Computed values

| Crystal | Space group | Case | Method | Remark | Result |
|---|---|---|---|---|---|
| LaZnPO | R-3m | -4.5% uniaxial strain along [11-20], other dimensions held | DFT-PBEsol | without LO-TO splitting | top optical phonon 414 cm⁻¹ |
| In$_{2}$SbS | P4/mmm | - | DFT-HSE06 | - | elastic constant C33 116.1 GPa; elastic constant C44 26.22 GPa; Poisson's ratio (Hill average) 0.276; longitudinal speed of sound in a polycrystal 4.067 km/s; transverse speed of sound in a polycrystal 2.263 km/s; elastic Debye temperature 256.0 K |
| FeRu3Ga12 | Amm2 | +3.6% biaxial strain in the (001) plane, other dimensions held | PET-MAD-S 1.6 (machine-learned potential) | without LO-TO splitting | top optical phonon 297 cm⁻¹ |
| TaV$_{2}$W$_{2}$Mo | Amm2 | on the lattice of TaNb2W2Mo | DFT-r2SCAN | - | resistivity at 300 K 20.7 μΩ cm |